Simulation summary

* initially bare amorphous InGaZnO4, after adsorbing 7.7 HBr per nm², 1.16 nm² cell: r2SCAN+rVV10 (remark: a rebuilt layer, which a real surface needn't reach; one patch of a glass that a learned potential made) number of back bonds broken in the simulation cell 13
* fluorine-covered α-cristobalite SiO2(101) at 4.9 F atoms/nm², etch step (*O)3SiF + H2O(g) → (*O)2SiF(OH) + *OH (H2O breaking the Si-O back bond), 1.63 nm² cell: HSE06-D3(BJ)//r2SCAN+rVV10 with a ωB97M-V cluster correction (remark: not checked against measurements) initial-state adsorption energy Ead (negative for binding) -0.28 eV, reaction energy ΔEr (product relative to isolated reactants) 0.39 eV